Formula & Symmetry & Functional & Result & measured \\
\hline
cubic Fr2NaCeI6 & Fm-3m, cubic & r2SCAN+U & site-resolved magnetic moment (Ce) 1.03 μ_B & - \\
cubic Cs2GeF6 & Fm-3m, cubic & r²SCAN & shortest Ge–F bond length 1.81 Å; shortest Cs–F bond length 3.20 Å & - \\
cubic Y12Ni6Pt & Im-3, cubic & r²SCAN & number of electrons per f.u. not assigned to any atom 1.36 & - \\
monoclinic NiThI & C2/m, monoclinic & r2SCAN+rVV10 & average interband contribution to Im(ε) in the 800–2500 nm range 12 & - \\
rhombohedral Ba2TeS & R3m, rhombohedral & r2SCAN+rVV10 & formation enthalpy -2.19 eV atom⁻¹ & - \\
tetragonal Na2GaAlSe4 & I-4, tetragonal & r2SCAN+rVV10 shifted to the HSE06 gap & long-wavelength refractive index 2.21; high-frequency dielectric constant 4.90; n(589 nm) 2.33; long-wavelength birefringence 0.068; optical birefringence at 589 nm 0.063; ν_d 14 & - \\
BaLa2F8 & C2/m & r²SCAN & calculated min. direct gap 6.72 eV & - \\
TeO3 & P6322 & r²SCAN & shear modulus μ 118 GPa; elastic modulus 284 GPa; transverse contraction ratio 0.21; ρ_calc 6.65 g/cc; inverse volume compressibility 159 GPa; A^U 0.47 & TeO3 (R-3c): density 5.07 g/cm³ \\